[transition-state theory on r²SCAN+rVV10] non-crystalline HfO2 with 6.7 surface OH groups per square nanometer, reaction O-H* + Hf(MeCp)2Me(OMe) → O-Hf(MeCp)2Me* + MeOH (Hf(MeCp)2Me(OMe) = methoxo(methyl)bis(methylcyclopentadienyl)hafnium) at a full inhibitor layer of ethanol (bound by EtOH + OH* → C2H5O* + H2O; 5.9 per nm²), surface cell area 1.19 nm², p = 10 Pa (remark: not checked against measurements; a surface atom is drawn up, over an unknown barrier; one patch of a glass that a learned potential made; the separated products may be too high; with estimated vibrations): Ea,des of the gaseous product at 250 °C (Arrhenius) = 0.38 eV, log10(A_des / s⁻¹) for the gaseous product at 250 °C = 15.7, 250 °C desorption rate constant of the gaseous product, as log10(k/s⁻¹) = 12.0
[transition-state theory on ωB97M-V//r²SCAN+rVV10] methylated a-SiO2 representing SiOCH, with surface densities of 2.8 nm⁻² for Si-CH3 and 1.4 nm⁻² for OH, reaction O-H* + Ni(dmap)2 → O-Ni(dmap)* + Hdmap (Ni(dmap)2 = bis(1-dimethylamino-2-propoxo)nickel), surface cell area 1.45 nm², p = 10 Pa (remark: not checked against measurements; one patch of a glass that a learned potential made; the slab may have a lower form): Ea,des of the gaseous product at 250 °C (Arrhenius) = 1.37 eV, 250 °C desorption rate constant of the gaseous product, as log10(k/s⁻¹) = 6.2